{"compound": "O vacancy filled by one H in amorphous InGaZnO4", "method": "hybrid DFT (HSE06)", "remark": "a learned potential made the glass; not checked against measurements; in r2SCAN it would probably ionise first at some sites", "standard deviation over sites of the lowest single-hop barrier (charge +1, from H on metal to a hydroxyl) [eV]": 0.27, "standard deviation over sites of the lowest single-hop barrier (charge +1, H moves among the metals) [eV]": 0.65}